| crystal | space group | theory | incompressibility [GPa] | measured |
|---|---|---|---|---|
| half-Heusler MgNiBi | - | r²SCAN | 78 | - |
| B33 ZrPt | - | r²SCAN | 178 | - |
| HoZrN2 | R-3m | r²SCAN | 223 | - |
| Rb6SeI4 | R-3c | r²SCAN | 8 | - |
| SrTa2O6 | Pbam | r²SCAN | 135 | - |
| Au3GaAl2 | P21/m | r²SCAN | 112 | - |
| Ca3InO | Pm-3m | r²SCAN | 54 | - |
| double perovskite Ba2DySbO6 | - | r²SCAN | 147 | - |
| Sc6Mg5Hg | Cmmm | r²SCAN+rVV10 | 57 | - |
| K3SbSe4 (potassium tetraselenoantimonate) | I-43m | r²SCAN+rVV10 | 18 | - |
| BiSb2Te3 | P-3m1 | LDA | 46 | - |
| Ba2YCu3O7 | Pmmm | r²SCAN+rVV10 | 134 | bulk modulus 103 GPa (oxygen-deficient O7-δ, high-pressure X-ray diffraction) |
| PbLa4Se3 | I4/mmm | r²SCAN+rVV10 | 66 | - |
| AlSiCN | P3m1 | r²SCAN | 217 | - |
| CuBe3S4 | I-42m | r²SCAN | 93 | - |
| BaPd3Sb | Imma | r²SCAN+rVV10 | 76 | - |
| ScSeF | Cmcm | r²SCAN | 69 | - |
| NdRh2As | Cmcm | r²SCAN | 145 | - |
| Y3VO6 | R-3 | r²SCAN+U | 159 | - |
| RaMn2As2 | I4/mmm | r²SCAN | 49 | - |
| MnGe2Se4 | C2/m | r²SCAN+rVV10 | 29 | - |
| antiperovskite MgCo3C | Pm-3m | r²SCAN | 182 | - |
| LiPd6Te | I4/mmm | r²SCAN | 143 | - |
| FeIrO4 | I41md | r²SCAN | 223 | - |